DFT results

- CsNaLaTaO5 (P4/nmm): r²SCANh computed least direct gap 5.14 eV, computed band gap with spin-orbit coupling 5.08 eV, density 6.31 g/cm³, energy above competing phases -26 meV/atom
- Ca2SnPF3 (P-3m1): r2SCAN density 3.76 g/cm³, energy above competing phases 21 meV/atom, cohesive energy 4.84 eV/atom
- Mn₆V₂Nb (Fmmm, #69), double counting: fixed, bands: r2scan, kelvin: 600: r²SCAN+DMFT at 600 K with a fixed double counting, paramagnetic paramagnet's gap by DMFT 0.0 eV, paramagnet's largest lasting local moment along one axis by DMFT 1.22 μB, largest instantaneous local moment along one axis by DMFT 2.37 μB
- Rh₂SiSe₅ (C2/m, #12): r²SCAN+rVV10 energy of formation -0.57 eV per atom
- Sc₂NiSbO₆ (R3̄, #148): r²SCAN+U+rVV10 net moment 0.00 μB per atom
- ThVO4 (P21/c): HSE06 (remark: the magnetic order is undecided) net moment 0.17 μB per atom
- CaCl₂F₈ (I422, #97): HSE06 computed least direct gap 5.34 eV
- Ru₂P₂Se (P2₁/c, #14): r²SCAN+rVV10 energy of formation -0.56 eV per atom
- AlTlPm₂Li₄ (R3̄m, #166): r2SCAN energy of formation -0.28 eV per atom
- Mo₄TaC (P4/nmm, #129): r2SCAN energy of formation -0.24 eV per atom
- AlO₄N (Pbca, #61): r²SCAN+rVV10 energy of formation -1.52 eV per atom
- Fe₃RbO₅ (Fm3̄, #202): r²SCAN+U net moment 0.00 μB per atom